Simulation summary

Ti2W3Ta2 (R-3m) by EAM (force field) -> elastic constant C44 77.95 GPa, Poisson's ratio (Hill average) 0.309, longitudinal speed of sound in a polycrystal 4.769 km/s, transverse speed of sound in a polycrystal 2.507 km/s, elastic Debye temperature 325.3 K
In2Mg3O6 (R3m) by PET-MAD-S 1.6 (machine-learned potential) -> elastic constant C44 54.49 GPa, Poisson's ratio (Hill average) 0.332, longitudinal speed of sound in a polycrystal 6.531 km/s, transverse speed of sound in a polycrystal 3.278 km/s, elastic Debye temperature 468.5 K
Zn2Hg2CdTe5 (R3m) by DFT-PBEsol -> elastic constant C44 14.30 GPa, Poisson's ratio (Hill average) 0.333, longitudinal speed of sound in a polycrystal 3.135 km/s, transverse speed of sound in a polycrystal 1.567 km/s, elastic Debye temperature 165.3 K
In2S2Se (I41md) by PET-OMat-S (machine-learned potential) -> elastic constant C44 0.96 GPa, Poisson's ratio (Hill average) 0.398, longitudinal speed of sound in a polycrystal 2.433 km/s, transverse speed of sound in a polycrystal 1.002 km/s, elastic Debye temperature 105.8 K
Zn6CdZr2 (P6/mmm) by PET-OMAD-S (machine-learned potential) -> elastic constant C44 46.22 GPa, Poisson's ratio (Hill average) 0.305, longitudinal speed of sound in a polycrystal 4.278 km/s, transverse speed of sound in a polycrystal 2.265 km/s, elastic Debye temperature 296.4 K
GaBa2O4 (I4/mmm) by DFT-PBEsol -> elastic constant C44 38.21 GPa, Poisson's ratio (Hill average) 0.321, longitudinal speed of sound in a polycrystal 4.828 km/s, transverse speed of sound in a polycrystal 2.477 km/s, elastic Debye temperature 335.3 K
CuAsN2 (I-42d) by PET-OMAD-S (machine-learned potential) -> elastic constant C44 80.83 GPa, Poisson's ratio (Hill average) 0.326, longitudinal speed of sound in a polycrystal 6.306 km/s, transverse speed of sound in a polycrystal 3.203 km/s, elastic Debye temperature 478.0 K
Zn7HgS6Se2 (P3m1) by Stillinger-Weber (force field) -> elastic constant C44 26.61 GPa, Poisson's ratio (Hill average) 0.344, longitudinal speed of sound in a polycrystal 4.955 km/s, transverse speed of sound in a polycrystal 2.419 km/s, elastic Debye temperature 292.1 K